| formula | symmetry | case | functional | result |
|---|---|---|---|---|
| Zr2Mo3WO16 | P1, No. 1 | under biaxial strain of -0.5% in the (001) plane | DFT-r2SCAN | longest W bond length in the first coordination shell 2.045 Å; out-of-plane strain ε_⊥ for the (001) orientation 0.367 % |
| tungsten trioxide | Pbcn, No. 60 | under biaxial strain of -1% in the (001) plane | DFT-HSE06 | longest W bond length in the first coordination shell 2.107 Å |
| WMoP2Sb2 | Cm, No. 8 | under biaxial strain of -2.4% in the (001) plane | DFT-r2SCAN | longest W bond length in the first coordination shell 2.770 Å; out-of-plane strain ε_⊥ for the (001) orientation 1.873 % |
| Ta5W2 | C2/m, No. 12 | under biaxial strain of -1.5% in the (001) plane | DFT-r2SCAN | longest W bond length in the first coordination shell 2.816 Å; out-of-plane strain ε_⊥ for the (001) orientation 1.426 % |
| Zr2W2N3 | C2/m, No. 12 | -0.8% strain applied along the [100] axis | DFT-r2SCAN | longest W bond length in the first coordination shell 2.162 Å; average Poisson strain 0.223 % |
| YWAs3 | P21/m, No. 11 | under biaxial strain of -1.5% in the (001) plane | DFT-r2SCAN | longest W bond length in the first coordination shell 2.627 Å; out-of-plane strain ε_⊥ for the (001) orientation 1.134 % |
| WTi3O8 | Immm | -2.4% biaxial strain in the (001) plane | DFT-r2SCAN | longest W bond length in the first coordination shell 1.974 Å; out-of-plane strain ε_⊥ for the (001) orientation 1.153 % |
| YWO4 | Cmmm, No. 65 | - | DFT-r2SCAN | longest W bond length in the first coordination shell 2.050 Å |
| WCu5 | Amm2, No. 38 | under biaxial strain of -4.5% in the (100) plane | DFT-r2SCAN | longest W bond length in the first coordination shell 2.646 Å; out-of-plane strain ε_⊥ for the (100) orientation 3.712 % |
| ordered W0.75Mo0.25S2 | Imm2, No. 44 | at 2 gigapascals | r2SCAN+D3(BJ) | longest W bond length in the first coordination shell 2.399 Å; ΔV/V_0 -3.526 % |
| W4Te7S | Pm | -1.5% biaxial strain in the (001) plane | r2SCAN+D3(BJ) | longest W bond length in the first coordination shell 2.867 Å; out-of-plane strain ε_⊥ for the (001) orientation 1.299 % |
| WV3O8 | Cmmm | -1% biaxial strain in the (001) plane | DFT-r2SCAN | longest W bond length in the first coordination shell 1.928 Å; out-of-plane strain ε_⊥ for the (001) orientation 0.808 % |
| ordered WSe0.5Te1.5 | Pm, No. 6 | under biaxial strain of +0.75% in the (001) plane | r2SCAN+D3(BJ) | longest W bond length in the first coordination shell 2.856 Å; out-of-plane strain ε_⊥ for the (001) orientation -0.804 % |
| ordered W0.6Mo0.4 | Fmmm, No. 69 | -0.75% strain applied along the [001] axis | DFT-r2SCAN | longest W bond length in the first coordination shell 2.753 Å; average Poisson strain 0.229 % |
| W5Te8 | C2/m, No. 12 | +0.75% strain applied along the [001] axis | DFT-r2SCAN | longest W bond length in the first coordination shell 3.028 Å; average Poisson strain -0.163 % |
| WCo2 | C2/m, No. 12 | at 3 gigapascals | DFT-r2SCAN | longest W bond length in the first coordination shell 2.772 Å; ΔV/V_0 -0.971 % |